Calculated properties

Formula & Symmetry & Case & Functional & Calculated band gap [eV] & expt. \\
\hline
CrB$_{2}$ (chromium boride) & R-3m & (11-20)-oriented surface, 5.8-Å-thick slab & DFT (PBEsol) & 0.00 & bulk CrB2 (P6/mmm): band gap 0 eV (a metal, no gap) \\
intermetallic BaCuSn & C2/m & (110)-oriented surface, 16.6-Å-thick slab & DFT (PBEsol) & 0.00 & - \\
SrO (strontium oxide) & P6$_{3}$/mmc & (10-11)-oriented surface, 14.9-Å-thick slab & N12-SX & 3.10 & bulk SrO (Fm-3m): band gap 5.7 eV \\
intermetallic In$_{8}$Sn$_{3}$ & C2/m & (110)-oriented surface, 13.0-Å-thick slab & WC & 0.00 & - \\